When a vacant O site near the boundary between HfO2/SiO2 and a Si0.75Ge0.25(001) layer constrained to the in-plane Si lattice constant (2.5 Å into the amorphous SiO2 from interface 1, the upper (001) face of Si0.75Ge0.25 against SiO2, at a site bonded to 2 Si) is calculated with HSE06 (remark: one site in one model; shallow levels aren't counted), the stable charge across the gap of Si0.75Ge0.25 is 0.00 e. When Ge on Si's site near the interface of SiO2 on Si0.75Ge0.25(001) strained to Si (1.2 Å into the amorphous SiO2 from interface 1, at a site bonded to 4 O) is calculated with TASK (remark: one site in one model; shallow levels aren't counted), the stable charge across the gap of Si0.75Ge0.25 is 0.00 e.